Calculated properties

Within DFT-PBEsol, ordered Mg0.4Cd0.2Zn0.4Te (space group Imm2) is found to have an electron effective mass m* of 0.11 mₑ. ordered ZnS0.5Se0.25Te0.25 (space group P3m1) was studied in DFT-HSE06, where its electron effective mass m* equals 0.17 mₑ. ordered Cd0.8Zn0.2Se0.2Te0.8 (space group I-4m2) was studied in PBEsol+D3(BJ), where its electron effective mass m* equals 0.06 mₑ. Within r2SCAN+rVV10, ordered PbSnSe0.5Te1.5 (space group R-3m) (remark: doubtful) is found to have an electron effective mass m* of 0.13 mₑ. InAlGaP3 (space group Cc) was studied in DFT (LDA) (remark: doubtful), where its electron effective mass m* equals 0.36 mₑ. ZnCd2Al2Se6 (space group P1) was studied in DFT-PBEsol, where its electron effective mass m* equals 0.14 mₑ. MgAl2GeN4 (space group Pm) was studied in DFT-PBEsol, where its electron effective mass m* equals 0.27 mₑ. Ba2AgAs (space group R-3m) was studied in HLE16, where its electron effective mass m* equals 0.50 mₑ.